First-principles data

Calculations on Tl2Ba2AgO6 (space group C2/m) with r2SCAN yield a calculated E_gap of 0.00 eV.